r²SCAN predicts that Mo4ZnInC2 (P-6m2) has a phonon-limited resistivity at 300 K of 28.1 μΩ cm.
r²SCAN predicts that Y3CoAl3Si2 (P-62m, no. 189) has a phonon-limited resistivity at 300 K of 34.7 μΩ cm.
r²SCAN predicts that W5Mo3 (P4/mmm, no. 123) has a phonon-limited resistivity at 300 K of 5.8 μΩ cm.
GGA-PBEsol gives Y2Zr2GeSi (P4mm, no. 99) a phonon-limited resistivity at 300 K of 56.6 μΩ cm.